AlB$_2$N$_3$(100) surface [I-4m2, tetragonal] (slab thickness = 8.1 Å) was studied in WC, where its VBM depth below vacuum equals 5.4 eV.

Within PBE+D3(BJ), CaCdAsBr(11-20) surface [P-6m2, hexagonal] (slab thickness = 7.2 Å) is found to have a VBM depth below vacuum of 4.5 eV.

Within DFT-LDA, InGa$_4$P$_3$As$_2$(010) surface [Cm, monoclinic] (slab thickness = 5.9 Å) is found to have a VBM depth below vacuum of 5.3 eV.

Within HSE06 hybrid DFT, the (11-20) surface of TiSi3C4 [P3m1] (6.3 Å film) is found to have a VBM depth below vacuum of 5.5 eV.